Calculated properties

HSE06 hybrid DFT predicts that the Cl–Ga complex (Cl_C–Ga_Si) in 4H-silicon carbide (4H polytype, charge +1, spin 1/2, on the hexagonal site of C and the hexagonal site of Si, about Cs symmetry, nucleus: C with 4 Si at 1.88 to 1.90 Å, 4.39 Å from the atom with the most spin) has an isotropic ¹³C hyperfine coupling a of 19.9 MHz, an axial ¹³C hyperfine coupling b (A∥ = a + 2b) of 1.75 MHz, a net spin on the atom (in its Voronoi cell) of 0.017 electrons, a net s spin on the atom (in its PAW sphere) of 0.003 electrons and a net p spin on the atom (in its PAW sphere) of 0.009 electrons.